Calculated properties

At the r2SCAN+rVV10 level, In5P3S3 [Pmm2, no. 25] shows a mean phonon frequency (In) of 122 cm-1, a mean phonon frequency (P) of 299 cm-1 and a mean phonon frequency (S) of 230 cm-1. According to r²SCAN, Au3SbS3 [R3c, no. 161] has a mean phonon frequency (Au) of 73 cm-1, a mean phonon frequency (Sb) of 108 cm-1 and a mean phonon frequency (S) of 280 cm-1. At the r²SCAN level, RhSr4O6 [R-3c, no. 167] shows a mean phonon frequency (Sr) of 143 cm-1, a mean phonon frequency (Rh) of 248 cm-1 and a mean phonon frequency (O) of 363 cm-1. According to r2SCAN+U, GaMnLa2O6 [P2_1/c, no. 14] has a mean phonon frequency (La) of 130 cm-1, a mean phonon frequency (Mn) of 291 cm-1, a mean phonon frequency (Ga) of 234 cm-1 and a mean phonon frequency (O) of 388 cm-1. According to r2SCAN+U, olivine CoLiAsO4 has a mean phonon frequency (Li) of 309 cm-1, a mean phonon frequency (Co) of 201 cm-1, a mean phonon frequency (As) of 327 cm-1 and a mean phonon frequency (O) of 458 cm-1. At the r2SCAN+rVV10 level, Ba2GeP2 [P2_1/c, no. 14] shows a mean phonon frequency (Ba) of 86 cm-1, a mean phonon frequency (Ge) of 170 cm-1 and a mean phonon frequency (P) of 216 cm-1. At the r2SCAN+U+rVV10 level, Cr2ZnF12 [P-1, no. 2] shows a mean phonon frequency (Zn) of 179 cm-1, a mean phonon frequency (Cr) of 395 cm-1 and a mean phonon frequency (F) of 325 cm-1. According to r²SCAN, FeB-type NiY has a mean phonon frequency (Y) of 124 cm-1 and a mean phonon frequency (Ni) of 133 cm-1. According to r2SCAN+rVV10, Y2LaCs3S6 [C2/m, no. 12] has a mean phonon frequency (Cs) of 64 cm-1, a mean phonon frequency (La) of 114 cm-1, a mean phonon frequency (Y) of 144 cm-1 and a mean phonon frequency (S) of 208 cm-1. According to r2SCAN+rVV10, MnCs2Te2 [Ibam, no. 72] has a mean phonon frequency (Cs) of 54 cm-1, a mean phonon frequency (Mn) of 151 cm-1 and a mean phonon frequency (Te) of 83 cm-1. According to r²SCAN, SnSr2N2 [Cmce, no. 64] has a mean phonon frequency of 228 cm-1, a Debye temperature of the mean phonon frequency of 438 K, a widest phonon gap of 91 cm-1, a zero point energy of 42.5 meV/atom and an isochoric specific heat at 298 K of 0.341 J/(g K). At the r²SCAN level, La3ONS2 [C2/m, no. 12] shows a mean phonon frequency (La) of 129 cm-1, a mean phonon frequency (O) of 340 cm-1, a mean phonon frequency (N) of 412 cm-1 and a mean phonon frequency (S) of 197 cm-1. At the r2SCAN+U level, pyrochlore FeF3 shows a mean phonon frequency (Fe) of 279 cm-1 and a mean phonon frequency (F) of 300 cm-1. At the r2SCAN+U level, Sc3CrO6 [R-3] shows a mean phonon frequency (Sc) of 294 cm-1, a mean phonon frequency (Cr) of 324 cm-1 and a mean phonon frequency (O) of 449 cm-1. According to r2SCAN+rVV10, EuRbI3 [Cmcm, no. 63] has a mean phonon frequency (Rb) of 64 cm-1, a mean phonon frequency (Eu) of 80 cm-1 and a mean phonon frequency (I) of 64 cm-1. At the r²SCAN level, ZnBi2O6 [P-31m, no. 162] shows a mean phonon frequency of 318 cm-1, a Debye temperature of the mean phonon frequency of 610 K, a widest phonon gap of 18 cm-1, a zero point energy of 59.1 meV/atom and an isochoric specific heat at 298 K of 0.309 J/(g K). According to r2SCAN+rVV10, WSe2 [P-6m2, no. 187] has a mean phonon frequency (W) of 166 cm-1 and a mean phonon frequency (Se) of 201 cm-1. According to r²SCAN, Ba2Zn(BO3)2 [R-3m] has a mean phonon frequency (Ba) of 109 cm-1, a mean phonon frequency (Zn) of 156 cm-1, a mean phonon frequency (B) of 879 cm-1 and a mean phonon frequency (O) of 445 cm-1. At the r2SCAN+rVV10 level, GaHgSbTe [R3m, no. 160] shows a mean phonon frequency of 114 cm-1, a Debye temperature of the mean phonon frequency of 219 K, a widest phonon gap of 21 cm-1, a zero point energy of 21.2 meV/atom and an isochoric specific heat at 298 K of 0.186 J/(g K). According to r²SCAN, CuErS2 [Pnma, no. 62] has a mean phonon frequency (Er) of 104 cm-1, a mean phonon frequency (Cu) of 103 cm-1 and a mean phonon frequency (S) of 251 cm-1. At the r2SCAN+U level, UVO5 [Pbcm] shows a mean phonon frequency (U) of 147 cm-1, a mean phonon frequency (V) of 352 cm-1 and a mean phonon frequency (O) of 399 cm-1. According to r²SCAN, MgAg2F8 [P2_1/c, no. 14] has a mean phonon frequency (Ag) of 201 cm-1, a mean phonon frequency (Mg) of 317 cm-1 and a mean phonon frequency (F) of 302 cm-1. At the r2SCAN+U level, holmium orthoferrite (FeHoO3) shows a mean phonon frequency (Ho) of 131 cm-1, a mean phonon frequency (Fe) of 262 cm-1 and a mean phonon frequency (O) of 422 cm-1. According to r²SCAN, Pb2CO3Br2 [P4/mbm, no. 127] has a mean phonon frequency (Pb) of 60 cm-1, a mean phonon frequency (C) of 977 cm-1, a mean phonon frequency (O) of 476 cm-1 and a mean phonon frequency (Br) of 81 cm-1. At the r²SCAN level, TiNaCsO3 [Cmcm, no. 63] shows a mean phonon frequency (Cs) of 78 cm-1, a mean phonon frequency (Na) of 194 cm-1, a mean phonon frequency (Ti) of 346 cm-1 and a mean phonon frequency (O) of 397 cm-1. According to r²SCAN, double perovskite IrMgLa2O6 has a mean phonon frequency of 318 cm-1, a Debye temperature of the mean phonon frequency of 609 K, a widest phonon gap of 57 cm-1, a zero point energy of 59.1 meV/atom and an isochoric specific heat at 298 K of 0.339 J/(g K). According to r²SCAN, Cu2ZnSnSe3S [P1] has a mean phonon frequency of 155 cm-1, a Debye temperature of the mean phonon frequency of 298 K, a widest phonon gap of 45 cm-1, a zero point energy of 28.9 meV/atom and an isochoric specific heat at 298 K of 0.325 J/(g K). At the r2SCAN+U level, CoCu2SiO5 [C2/m, no. 12] shows a mean phonon frequency (Cu) of 203 cm-1, a mean phonon frequency (Co) of 191 cm-1, a mean phonon frequency (Si) of 572 cm-1 and a mean phonon frequency (O) of 481 cm-1. According to r2SCAN+U, InCrF6 [R-3] has a mean phonon frequency (In) of 182 cm-1, a mean phonon frequency (Cr) of 343 cm-1 and a mean phonon frequency (F) of 313 cm-1. At the r2SCAN+U level, PbNi(SeO3)2 [Cmc21] shows a mean phonon frequency (Pb) of 67 cm-1, a mean phonon frequency (Ni) of 207 cm-1, a mean phonon frequency (Se) of 256 cm-1 and a mean phonon frequency (O) of 415 cm-1. According to r²SCAN, YAg3S3 [R-3] has a mean phonon frequency (Ag) of 66 cm-1, a mean phonon frequency (Y) of 132 cm-1 and a mean phonon frequency (S) of 217 cm-1. According to r2SCAN+U, CaVP2O7 [P-1] has a mean phonon frequency (Ca) of 197 cm-1, a mean phonon frequency (V) of 241 cm-1, a mean phonon frequency (P) of 647 cm-1 and a mean phonon frequency (O) of 524 cm-1.